Relaxed structures from a DFT study of these cases:
- As in place of one Ti atom 1.0 Å below the Si-terminated C49-TiSi2(021) surface; axes a < c < b
- As in place of one Ti atom 1.3 Å below the Si-terminated C49-TiSi2(021) surface; axes a < c < b
- As in place of one Ti atom 4.2 Å below the Si-terminated C49-TiSi2(021) surface; axes a < c < b
- As in place of one Ti atom 4.5 Å below the Si-terminated C49-TiSi2(021) surface; axes a < c < b

They can include metastable forms, forms that only their symmetry keeps from distorting, and reference structures, such as a clean host or a free molecule. Many lattices were held, and may come from another functional. Learned potentials proposed many of the starting structures, and made any amorphous part.

A slab (1 As, 48 Si and 23 Ti atoms), relaxed in rev-vdW-DF2 with the first 24 atoms held:
72
Lattice="9.3262 0 0 -3.2944 8.7249 0 0 0 25.3" pbc="T T F"
Si 5.663 0.383 5.5
Si 7.674 3.291 5.5
Si 0.358 6.2 5.5
Si 3.088 2.163 5.871
Si 5.099 5.072 5.871
Si -2.217 7.98 5.871
Ti 8.273 0.728 6.526
Ti 0.958 3.636 6.526
Ti 2.968 6.545 6.526
Ti 5.544 2.615 6.798
Ti -1.771 5.523 6.798
Ti 0.239 8.431 6.798
Si 1.403 1.179 7.454
Si 3.414 4.087 7.454
Si 5.425 6.996 7.454
Si 6.144 0.051 7.824
Si 8.154 2.959 7.824
Si 0.839 5.868 7.824
Si 4.296 1.328 8.66
Si 6.307 4.237 8.66
Si -1.009 7.145 8.66
Si 9.037 0.2 9.031
Si 1.721 3.109 9.031
Si 3.732 6.017 9.031
Ti 6.914 1.673 9.694
Ti -0.404 4.577 9.704
Ti 1.604 7.482 9.694
Ti 2.178 0.646 10.016
Ti 4.186 3.55 10.016
Ti 6.19 6.467 10.011
Si 0.046 2.114 10.63
Si 2.06 5.027 10.63
Si 4.057 7.941 10.623
Si 4.79 0.987 10.999
Si 6.788 3.907 10.994
Si -0.531 6.81 10.994
Si 2.95 2.259 11.874
Si 4.959 5.163 11.87
Si -2.352 8.078 11.87
Si 7.669 1.155 12.2
Si 0.36 4.05 12.209
Si 2.355 6.959 12.2
Ti 5.555 2.609 12.862
Ti -1.791 5.536 12.858
Ti 0.249 8.423 12.862
Ti 4.826 7.409 13.095
Ti 0.804 1.584 13.164
Ti 2.823 4.505 13.164
Si 8.023 3.092 13.786
Si 0.668 5.944 13.786
Si 6.036 0.125 13.88
Si 3.478 1.894 14.2
Si 5.417 4.837 14.221
Si -1.885 7.765 14.221
Si 8.734 0.257 14.999
Si 1.65 3.158 15.012
Si 3.571 6.28 14.999
Si 6.351 2.148 15.382
Si 0.961 7.841 15.383
Si -1.045 5.02 15.477
Ti 6.13 6.508 15.999
Ti 2.185 0.653 16.057
Ti 4.182 3.542 16.057
Ti -0.487 2.534 16.237
Ti 1.479 5.376 16.237
Si 4.852 0.944 16.861
Si 6.724 3.918 17.031
Si -0.563 6.866 17.03
Si 8.916 0.031 17.307
Si 1.867 3.007 17.344
Si 3.846 6.191 17.307
As 3.318 8.455 18.205

A slab (1 As, 48 Si and 23 Ti atoms), relaxed in rev-vdW-DF2 with the first 24 atoms held:
72
Lattice="9.3262 0 0 -3.2944 8.7249 0 0 0 25.3" pbc="T T F"
Si 5.663 0.383 5.5
Si 7.674 3.291 5.5
Si 0.358 6.2 5.5
Si 3.088 2.163 5.871
Si 5.099 5.072 5.871
Si -2.217 7.98 5.871
Ti 8.273 0.728 6.526
Ti 0.958 3.636 6.526
Ti 2.968 6.545 6.526
Ti 5.544 2.615 6.798
Ti -1.771 5.523 6.798
Ti 0.239 8.431 6.798
Si 1.403 1.179 7.454
Si 3.414 4.087 7.454
Si 5.425 6.996 7.454
Si 6.144 0.051 7.824
Si 8.154 2.959 7.824
Si 0.839 5.868 7.824
Si 4.296 1.328 8.66
Si 6.307 4.237 8.66
Si -1.009 7.145 8.66
Si 9.037 0.2 9.031
Si 1.721 3.109 9.031
Si 3.732 6.017 9.031
Ti 6.912 1.665 9.699
Ti -0.405 4.578 9.694
Ti 1.61 7.487 9.699
Ti 2.172 0.641 10.001
Ti 4.189 3.559 10.001
Ti 6.197 6.461 10.027
Si 0.048 2.111 10.626
Si 2.064 5.026 10.626
Si 4.078 7.926 10.64
Si 4.778 0.995 10.99
Si 6.781 3.9 10.982
Si -0.526 6.821 10.983
Si 2.937 2.268 11.835
Si 4.988 5.136 11.941
Si -2.316 8.061 11.941
Si 7.677 1.144 12.218
Si 0.349 4.058 12.198
Si 2.368 6.955 12.218
Ti 5.538 2.618 12.841
Ti -1.773 5.524 12.827
Ti 0.234 8.436 12.842
Ti 0.804 1.614 13.121
Ti 2.795 4.495 13.122
Ti 4.845 7.396 13.179
Si 6.013 0.141 13.796
Si 7.997 3.069 13.78
Si 0.681 5.977 13.781
Si 3.45 1.914 14.155
Si 5.623 4.835 14.371
Si -1.81 7.572 14.372
Si 9.013 0.249 15.024
Si 1.588 3.201 14.981
Si 3.677 6.022 15.024
Si 6.282 2.054 15.408
Si -1.123 5.074 15.392
Si 1.024 7.939 15.41
Ti 2.172 0.738 15.974
Ti 4.099 3.525 15.974
Ti -0.587 2.588 16.236
Ti 1.393 5.452 16.237
Ti 3.555 8.289 16.262
Si 6.551 3.946 16.936
Si -0.656 7.017 16.936
Si 4.721 1.036 17.005
Si 1.787 3.063 17.316
Si -0.088 0.322 17.403
Si 3.694 5.788 17.402
As 5.871 6.692 17.907

A slab (1 As, 48 Si and 23 Ti atoms), relaxed in rev-vdW-DF2 with the first 24 atoms held:
72
Lattice="9.3262 0 0 -3.2944 8.7249 0 0 0 25.3" pbc="T T F"
Si 5.663 0.383 5.5
Si 7.674 3.291 5.5
Si 0.358 6.2 5.5
Si 3.088 2.163 5.871
Si 5.099 5.072 5.871
Si -2.217 7.98 5.871
Ti 8.273 0.728 6.526
Ti 0.958 3.636 6.526
Ti 2.968 6.545 6.526
Ti 5.544 2.615 6.798
Ti -1.771 5.523 6.798
Ti 0.239 8.431 6.798
Si 1.403 1.179 7.454
Si 3.414 4.087 7.454
Si 5.425 6.996 7.454
Si 6.144 0.051 7.824
Si 8.154 2.959 7.824
Si 0.839 5.868 7.824
Si 4.296 1.328 8.66
Si 6.307 4.237 8.66
Si -1.009 7.145 8.66
Si 9.037 0.2 9.031
Si 1.721 3.109 9.031
Si 3.732 6.017 9.031
Ti 6.911 1.662 9.703
Ti -0.403 4.577 9.703
Ti 1.612 7.485 9.699
Ti 2.169 0.642 10.006
Ti 4.185 3.553 9.996
Ti 6.199 6.465 10.015
Si 0.045 2.112 10.629
Si 2.066 5.025 10.632
Si 4.079 7.931 10.641
Si 4.775 0.997 10.993
Si 6.782 3.891 10.985
Si -0.528 6.819 10.977
Si 2.93 2.261 11.842
Si 4.974 5.15 11.883
Si -2.316 8.058 11.943
Si 7.674 1.155 12.226
Si 0.341 4.048 12.211
Si 2.374 6.961 12.219
Ti -1.772 5.527 12.812
Ti 0.237 8.423 12.836
Ti 5.521 2.628 12.855
Ti 0.786 1.606 13.139
Ti 2.821 4.49 13.137
Ti 4.843 7.386 13.171
Si 6.027 0.182 13.811
Si 7.963 3.099 13.827
Si 0.686 5.972 13.76
Si 3.434 1.88 14.157
Si 5.519 4.889 14.294
Si -1.812 7.549 14.369
Si 9.005 0.224 15.029
Si 1.58 3.182 14.983
Si 3.587 6.09 15.014
Si -1.095 5.088 15.414
Si 1.039 7.943 15.37
Si 6.276 2.091 15.47
Ti 2.164 0.701 15.998
Ti 4.054 3.494 15.969
Ti -0.555 2.559 16.211
Ti 1.378 5.441 16.217
Ti 3.53 8.303 16.279
Si 6.268 4.576 16.745
Si 4.706 1.018 17.008
Si -0.482 7.08 16.999
Si 1.773 3.032 17.32
Si -0.069 0.237 17.384
Si 3.598 5.735 17.413
As 5.688 6.641 18.136

A slab (1 As, 48 Si and 23 Ti atoms), relaxed in rev-vdW-DF2 with the first 24 atoms held:
72
Lattice="9.3262 0 0 -3.2944 8.7249 0 0 0 25.3" pbc="T T F"
Si 5.663 0.383 5.5
Si 7.674 3.291 5.5
Si 0.358 6.2 5.5
Si 3.088 2.163 5.871
Si 5.099 5.072 5.871
Si -2.217 7.98 5.871
Ti 8.273 0.728 6.526
Ti 0.958 3.636 6.526
Ti 2.968 6.545 6.526
Ti 5.544 2.615 6.798
Ti -1.771 5.523 6.798
Ti 0.239 8.431 6.798
Si 1.403 1.179 7.454
Si 3.414 4.087 7.454
Si 5.425 6.996 7.454
Si 6.144 0.051 7.824
Si 8.154 2.959 7.824
Si 0.839 5.868 7.824
Si 4.296 1.328 8.66
Si 6.307 4.237 8.66
Si -1.009 7.145 8.66
Si 9.037 0.2 9.031
Si 1.721 3.109 9.031
Si 3.732 6.017 9.031
Ti 6.912 1.667 9.697
Ti -0.405 4.576 9.701
Ti 1.611 7.486 9.691
Ti 2.172 0.644 10.002
Ti 4.187 3.558 10.004
Ti 6.197 6.462 10.018
Si 0.05 2.11 10.631
Si 2.064 5.025 10.633
Si 4.078 7.931 10.634
Si 4.781 0.995 10.992
Si 6.783 3.898 10.984
Si -0.523 6.817 10.979
Si 2.947 2.264 11.855
Si 4.993 5.138 11.938
Si -2.314 8.054 11.931
Si 7.674 1.156 12.218
Si 0.35 4.051 12.212
Si 2.368 6.964 12.214
Ti 5.535 2.625 12.848
Ti -1.761 5.521 12.822
Ti 0.229 8.432 12.834
Ti 0.806 1.603 13.138
Ti 2.808 4.503 13.14
Ti 4.834 7.402 13.139
Si 6.008 0.16 13.787
Si 7.996 3.068 13.819
Si 0.701 5.974 13.774
Si 3.47 1.895 14.183
Si 5.637 4.843 14.363
Si -1.828 7.554 14.35
Si 8.99 0.211 14.994
Si 1.621 3.179 14.991
Si 3.739 6.04 15.079
Si -1.081 5.101 15.423
Si 1.03 7.916 15.396
Si 6.293 2.08 15.457
Ti 2.147 0.688 16.005
Ti 4.119 3.535 16.033
Ti -0.527 2.502 16.228
Ti 1.45 5.443 16.234
Ti 3.514 8.334 16.267
Si 6.789 3.953 16.937
Si 4.675 1.025 16.989
Si -0.577 7.014 16.964
Si 9.164 0.059 17.308
Si 1.798 3.064 17.315
Si 3.805 6.037 17.449
As 5.045 4.272 18.458

A slab (1 As, 48 Si and 23 Ti atoms), relaxed in rev-vdW-DF2 with the first 24 atoms held:
72
Lattice="9.3262 0 0 -3.2944 8.7249 0 0 0 25.3" pbc="T T F"
Si 5.663 0.383 5.5
Si 7.674 3.291 5.5
Si 0.358 6.2 5.5
Si 3.088 2.163 5.871
Si 5.099 5.072 5.871
Si -2.217 7.98 5.871
Ti 8.273 0.728 6.526
Ti 0.958 3.636 6.526
Ti 2.968 6.545 6.526
Ti 5.544 2.615 6.798
Ti -1.771 5.523 6.798
Ti 0.239 8.431 6.798
Si 1.403 1.179 7.454
Si 3.414 4.087 7.454
Si 5.425 6.996 7.454
Si 6.144 0.051 7.824
Si 8.154 2.959 7.824
Si 0.839 5.868 7.824
Si 4.296 1.328 8.66
Si 6.307 4.237 8.66
Si -1.009 7.145 8.66
Si 9.037 0.2 9.031
Si 1.721 3.109 9.031
Si 3.732 6.017 9.031
Ti 6.921 1.661 9.705
Ti -0.413 4.584 9.704
Ti 1.617 7.48 9.705
Ti 2.178 0.637 10.018
Ti 4.195 3.554 10.018
Ti 6.195 6.463 10.004
Si 0.065 2.121 10.63
Si 2.06 5.007 10.63
Si 4.104 7.909 10.637
Si 4.779 0.994 10.983
Si 6.752 3.923 10.988
Si -0.559 6.84 10.988
Si 2.964 2.249 11.867
Si 4.976 5.271 11.948
Si -2.448 8.025 11.948
Si 7.678 1.214 12.199
Si 0.352 4.055 12.229
Si 2.302 6.929 12.199
Ti 5.559 2.616 12.853
Ti -1.739 5.5 12.859
Ti 0.243 8.417 12.853
Ti 0.854 1.594 13.146
Ti 2.831 4.455 13.146
As 4.437 7.677 13.611
Si 8.025 3.042 13.845
Si 0.716 5.959 13.845
Si 5.776 0.305 13.897
Si 3.478 1.894 14.22
Si 5.587 4.739 14.273
Si -1.734 7.64 14.273
Si 1.648 3.159 15.043
Si 9.125 0.27 15.121
Si 3.698 5.909 15.122
Si 6.334 2.113 15.542
Si -0.997 4.987 15.493
Si 0.988 7.869 15.542
Ti 2.201 0.675 16.087
Ti 4.166 3.519 16.087
Ti 6.206 6.456 16.141
Ti 3.531 8.305 16.207
Ti -0.508 2.509 16.303
Ti 1.494 5.405 16.303
Si 4.739 1.022 17.056
Si 6.752 3.981 17.087
Si -0.612 6.818 17.087
Si 9.168 0.115 17.426
Si 1.857 3.014 17.366
Si 3.858 5.924 17.427

A slab (1 As, 48 Si and 23 Ti atoms), relaxed in rev-vdW-DF2 with the first 24 atoms held:
72
Lattice="9.3262 0 0 -3.2944 8.7249 0 0 0 25.3" pbc="T T F"
Si 5.663 0.383 5.5
Si 7.674 3.291 5.5
Si 0.358 6.2 5.5
Si 3.088 2.163 5.871
Si 5.099 5.072 5.871
Si -2.217 7.98 5.871
Ti 8.273 0.728 6.526
Ti 0.958 3.636 6.526
Ti 2.968 6.545 6.526
Ti 5.544 2.615 6.798
Ti -1.771 5.523 6.798
Ti 0.239 8.431 6.798
Si 1.403 1.179 7.454
Si 3.414 4.087 7.454
Si 5.425 6.996 7.454
Si 6.144 0.051 7.824
Si 8.154 2.959 7.824
Si 0.839 5.868 7.824
Si 4.296 1.328 8.66
Si 6.307 4.237 8.66
Si -1.009 7.145 8.66
Si 9.037 0.2 9.031
Si 1.721 3.109 9.031
Si 3.732 6.017 9.031
Ti 6.888 1.683 9.688
Ti -0.425 4.595 9.688
Ti 1.607 7.486 9.68
Ti 2.174 0.646 9.992
Ti 4.172 3.564 9.995
Ti 6.182 6.471 9.995
Si 0.04 2.121 10.612
Si 2.047 5.035 10.612
Si 4.055 7.94 10.612
Si 6.758 3.925 10.974
Si 4.734 0.903 11.052
Si -0.456 6.885 11.052
Si 4.913 5.2 11.839
Si 2.949 2.226 11.862
Si -2.324 8.088 11.862
Si 7.675 1.16 12.179
Si 0.342 4.044 12.179
Si 2.245 7.044 12.223
Ti 5.514 2.625 12.825
Ti -1.792 5.547 12.825
Ti 2.792 4.521 13.123
Ti 4.799 7.424 13.124
Ti 0.794 1.601 13.151
Si 5.992 0.224 13.737
Si 0.623 5.948 13.737
Si 7.992 3.072 13.784
Si 3.419 1.875 14.157
Si 5.459 4.822 14.173
Si -1.829 7.774 14.157
Si 8.908 0.26 15.008
Si 1.62 3.208 15.008
Si 3.605 6.104 15.004
As 0.901 7.974 15.314
Si 6.292 2.134 15.419
Si -1.057 4.993 15.419
Ti 4.12 3.642 15.989
Ti 6.091 6.493 15.987
Ti 2.113 0.689 16.05
Ti 1.422 5.503 16.242
Ti 3.397 8.359 16.242
Ti -0.549 2.529 16.254
Si 6.674 3.983 17.003
Si 4.647 1.356 17.057
Si -0.913 6.807 17.058
Si 9.09 0.126 17.328
Si 1.81 3.086 17.328
Si 3.85 5.936 17.327
Si 1.06 7.863 17.936

A slab (1 As, 48 Si and 23 Ti atoms), relaxed in rev-vdW-DF2 with the first 24 atoms held:
72
Lattice="9.3262 0 0 -3.2944 8.7249 0 0 0 25.3" pbc="T T F"
Si 5.663 0.383 5.5
Si 7.674 3.291 5.5
Si 0.358 6.2 5.5
Si 3.088 2.163 5.871
Si 5.099 5.072 5.871
Si -2.217 7.98 5.871
Ti 8.273 0.728 6.526
Ti 0.958 3.636 6.526
Ti 2.968 6.545 6.526
Ti 5.544 2.615 6.798
Ti -1.771 5.523 6.798
Ti 0.239 8.431 6.798
Si 1.403 1.179 7.454
Si 3.414 4.087 7.454
Si 5.425 6.996 7.454
Si 6.144 0.051 7.824
Si 8.154 2.959 7.824
Si 0.839 5.868 7.824
Si 4.296 1.328 8.66
Si 6.307 4.237 8.66
Si -1.009 7.145 8.66
Si 9.037 0.2 9.031
Si 1.721 3.109 9.031
Si 3.732 6.017 9.031
Ti 6.887 1.682 9.686
Ti -0.425 4.596 9.686
Ti 1.604 7.488 9.69
Ti 2.164 0.653 9.984
Ti 4.178 3.565 9.991
Ti 6.183 6.466 9.992
Si 0.033 2.126 10.613
Si 2.045 5.021 10.613
Si 4.068 7.946 10.613
Si 4.729 0.933 11.042
Si 6.767 3.918 10.98
Si -0.486 6.88 11.042
Si 2.932 2.253 11.845
Si -2.355 8.093 11.847
Si 4.934 5.185 11.856
Si 7.646 1.164 12.191
Si 0.327 4.068 12.192
Si 2.346 6.975 12.181
Ti 5.535 2.645 12.841
Ti -1.803 5.52 12.84
Ti 0.752 1.629 13.147
Ti 2.797 4.534 13.125
Ti 4.79 7.415 13.125
As 0.424 8.303 13.662
Si 7.983 3.077 13.817
Si 6.108 0.205 13.894
Si 0.681 5.846 13.894
Si 3.396 2.017 14.157
Si 5.452 4.827 14.211
Si -1.97 7.741 14.158
Si 8.88 0.302 15.014
Si 1.568 3.221 15.013
Si 3.583 6.12 15.02
Si 6.253 2.124 15.479
Si -1.063 5.034 15.48
Ti 2.112 0.69 15.983
Ti 4.103 3.621 16.017
Ti 6.103 6.515 16.017
Si 0.963 7.932 16.123
Ti -0.564 2.538 16.28
Ti 1.454 5.388 16.381
Ti 3.517 8.37 16.382
Si 6.654 3.998 17.033
Si 4.749 1.281 17.202
Si -0.804 6.739 17.203
Si 9.204 0.145 17.326
Si 1.831 2.972 17.325
Si 3.854 5.932 17.332
